Calculated properties

When a 2D sheet of diantimony tritelluride is calculated with PBE+D3, the E$_{form}$ is 0.0 eV/atom.